Within RPBE//rev-vdW-DF2, the dissociation step *CH<sub>3</sub>N(CH<sub>2</sub>)NH<sub>2</sub> → *CH<sub>3</sub>NCH<sub>2</sub> + *NH<sub>2</sub> on the (110) facet of Mo (remark: not checked against measurements) is found to have a reaction energy with each species adsorbed separately of -2.34 eV.
the elementary step CH<sub>3</sub>C(CH)O* + * → CH<sub>3</sub>C(C)O* + H* on Ru(10-15) was studied in optB88-vdW//rev-vdW-DF2 (remark: not checked against measurements), where its reaction energy with each species adsorbed separately equals -0.74 eV.